Computed values

| Compound | System | Functional | Remark | Ni 2p3/2 core-level binding energy relative to E_F (calibrated against one experimental peak) [eV] |
|---|---|---|---|---|
| bare NiSi(010), in the setting Pnma, whose b is the shortest axis | surface Ni atom (bonded to 4 Si, and to S of the adsorbate; 0.2 Å above the adsorbate-free surface's top heavy atom) beside reacted SF6 (split into F3S (on Ni) and 3 × F (on Si)), coverage 0.89 per nm² | r2SCAN ΔSCF on r2SCAN+rVV10 geometries | its lab check passed, but had no case like this; the thin slab distorts; the surface is metastable, as it has a lower form; its calibration, in a metal, may not carry over; other products may be lower | 854.15 |